First-principles data

According to r2SCAN+rVV10, the Cu2HgAl2Te5 (011) surface (space group C222, #21) has a surface formation energy of 0.46 J m-2.
According to GGA-PBEsol, the (142) surface of Li3Ta8Ir8Al3Sn5 (space group Pmm2) (remark: may be polar) has a surface formation energy of 2.39 J m-2.
At the GGA-PBEsol level, the Ir6BeZnGa4 (110) surface (space group P4mm, #99) shows a surface formation energy of 1.90 J m-2.
According to r²SCAN, the (01-12) surface of Na3Ti8N12 (space group P-3m1) has a surface formation energy of 1.14 J m-2.
According to r²SCAN, the κ-Hf9Mo4P (10-11) surface has a surface formation energy of 2.34 J m-2.
According to r²SCAN, the (001) surface of La16TbIr15O48 (space group P1) (remark: perhaps lowered by a distortion) has a surface formation energy of 1.37 J m-2.
At the r2SCAN+rVV10 level, the NaZnSnPS (10-17) surface (space group R3m, #160) shows a surface formation energy of 0.68 J m-2.
According to r²SCAN, the ScHfTaNbC4 (10-1) surface (space group P2/m, #10) has a surface formation energy of 1.66 J m-2.
According to r2SCAN+rVV10, the Hg3Zn3Se4S2 (001) surface (space group P-4m2, #115) (remark: may be polar) has a surface formation energy of 1.34 J m-2.
According to r²SCAN, the Ag16Ga8AlB7O32 (110) surface (space group I-4, #82) has a surface formation energy of 0.92 J m-2.
According to r²SCAN, the Na2BaTe2 (0001) surface (space group P-3m1, #164) has a surface formation energy of 0.22 J m-2.
At the GGA-PBEsol level, the Cu5S3 (201) surface (space group C2/m, #12) shows a surface formation energy of 0.28 J m-2.
According to r²SCAN, the (11-21) surface of CaY3CuAu3Si4 (space group P-6m2) has a surface formation energy of 1.24 J m-2.
According to r²SCAN, the beta-CaB4O7 (110) surface has a surface formation energy of 1.03 J m-2.
According to r²SCAN, the Ba2ZnP2 (100) surface (space group Ibam, #72) has a surface formation energy of 0.37 J m-2.
At the r2SCAN+rVV10 level, the Rb3BAs2 (011) surface (space group Immm, #71) shows a surface formation energy of 0.28 J m-2.
At the r²SCAN level, the (100) surface of Hf2Sb (space group Pnnm) shows a surface formation energy of 1.43 J m-2.
At the r²SCAN level, the (110) surface of ZnBeSnSiN4 (space group Pc) (remark: may be polar) shows a surface formation energy of 1.83 J m-2.
According to r²SCAN, the Ru2RhGe3 (210) surface (space group P212121, #19) has a surface formation energy of 1.50 J m-2.
At the r²SCAN level, the Li3AlAs2 (110) surface (space group Cmce, #64) shows a surface formation energy of 0.68 J m-2.
According to r²SCAN, the ThIr4Pt8 (310) surface (space group I4/mmm, #139) has a surface formation energy of 1.91 J m-2.
At the r2SCAN+rVV10 level, the N3SO2F (20-1) surface (space group Cc, #9) (remark: may be polar) shows a surface formation energy of 0.29 J m-2.
According to r²SCAN, the Li6CuAl2 (12-32) surface (space group R-3m, #166) has a surface formation energy of 0.80 J m-2.
According to r2SCAN+rVV10, the Al5As3S3 (110) surface (space group Pmc21, #26) has a surface formation energy of 0.71 J m-2.